DFT results

A complex of Zn at the Ga position and Mn at the Ga position in alpha-gallium nitride (charge 0, spin 3/2, about Cs symmetry, nucleus: Ga with 4 N at 1.94 to 1.98 Å, 3.18 Å from the atom with the most spin, mean of 2 alike) was studied in HSE06 hybrid DFT (remark: the isotropic part lacks core polarization), where its principal ⁶⁹Ga hyperfine value (smallest in size) equals 11.3 MHz, its principal ⁶⁹Ga hyperfine value (middle in size) equals 11.8 MHz and its principal ⁶⁹Ga hyperfine value (largest in size) equals 13.7 MHz.